{"compound": "CuPt-ordered InGaSb2", "space_group": "R3m", "system": "(11-20) surface, 8.9 Å film", "method": "GGA-PBEsol", "surface formation energy [J/m²]": 0.46}
{"compound": "half-Heusler HfNiSn", "space_group": "F-43m", "system": "(110) surface, 4.3 Å film", "method": "PW91", "remark": "doubtful: it includes the strain energy of another functional's geometry", "surface formation energy [J/m²]": 1.81}
{"compound": "thortveitite-type In2Si2O7", "system": "(110) face, slab thickness = 15.6 Å", "method": "GGA-PBEsol", "surface formation energy [J/m²]": 0.94}
{"compound": "bct Sn", "space_group": "I4/mmm", "system": "(100) face, slab thickness = 11.9 Å", "method": "LDA (VWN)", "remark": "doubtful: it includes the strain energy of another functional's geometry", "surface formation energy [J/m²]": 0.62, "experiment": "Sn (I41/amd): mean surface energy = 0.68 J/m² (polycrystal)"}
{"compound": "Ga5P4Sb", "space_group": "I-4m2", "system": "(100) surface, 7.9 Å film", "method": "LDA", "remark": "doubtful: it includes the strain energy of another functional's geometry", "surface formation energy [J/m²]": 0.88}
{"compound": "GeSb2Se2Te2", "space_group": "R-3m", "system": "(10-11) surface, 10.6 Å film", "method": "SevenNet-l3i5 (machine-learned potential)", "surface formation energy [J/m²]": 0.06}
{"compound": "orthorhombic LaNiAlSb", "space_group": "Pmn2_1", "system": "(100) face, slab thickness = 6.3 Å", "method": "SevenNet-l3i5 (machine-learned potential)", "surface formation energy [J/m²]": 0.76}
{"compound": "rhombohedral NiAl", "space_group": "R-3m", "system": "(11-20) face, slab thickness = 5.4 Å", "method": "GGA-PBEsol", "surface formation energy [J/m²]": 1.89}
{"compound": "orthorhombic CaAg", "space_group": "Cmcm", "system": "(100) face, slab thickness = 4.1 Å", "method": "PBE+D3(BJ)", "surface formation energy [J/m²]": 0.88}
{"compound": "monoclinic WMoN", "space_group": "P2/m", "system": "(110) face, slab thickness = 7.4 Å", "method": "GGA-PBEsol", "remark": "doubtful: it includes the strain energy of another functional's geometry", "surface formation energy [J/m²]": 2.62}
{"compound": "rutile TiO2", "space_group": "P4_2/mnm", "system": "(100) face, slab thickness = 11.5 Å", "method": "GGA-PBEsol", "surface formation energy [J/m²]": 0.86, "experiment": "TiO2 (rutile, P42/mnm): mean surface energy = 2.2 J/m² (surface enthalpy)"}
{"compound": "orthorhombic Pd2InSb", "space_group": "Pmn2_1", "system": "(100) face, slab thickness = 3.9 Å", "method": "GGA-PBEsol", "surface formation energy [J/m²]": 1.01}
{"compound": "orthorhombic ordered Ga0.5Al0.5P", "space_group": "Pmc2_1", "system": "(010) face, slab thickness = 6.7 Å", "method": "GGA-PBE", "surface formation energy [J/m²]": 0.61}
{"compound": "wurtzite ZnSe", "space_group": "P6_3mc", "system": "(10-10) face, slab thickness = 10.3 Å", "method": "SevenNet-0 (machine-learned potential)", "surface formation energy [J/m²]": 0.31, "experiment": "ZnSe (F-43m): surface energy = 0.6 J/m² ((110) face, fracture energy, fracture experiments)"}
{"compound": "Cu", "system": "(110) face, slab thickness = 6.2 Å", "method": "GGA-PBEsol", "remark": "doubtful: it includes the strain energy of another functional's geometry", "surface formation energy [J/m²]": 1.87, "experiment": "Cu (Fm-3m): mean surface energy = 1.72 J/m² (solid at melting point)"}
{"compound": "orthorhombic Ru3Pt", "space_group": "Imm2", "system": "(100) face, slab thickness = 6.8 Å", "method": "MACE-MPA-0 (machine-learned potential)", "surface formation energy [J/m²]": 2.76}